We ran HSE06 on the (110) surface of Hf2MnRh [Fm-3m] (6.7 Å film) and found that its computed E_gap is 0.00 eV.

When Sc2ZrCoCu2Al3 [Amm2] is calculated with HISS+SOC, the computed E_gap is 0.00 eV.

We ran HSE06 on the (001) surface of Hf2TaNbGe2 [Immm] (14.7 Å film) and found that its computed E_gap is 0.00 eV.

When HfNbNi2Si4 [P4mm] is calculated with LDA, the computed E_gap is 0.00 eV.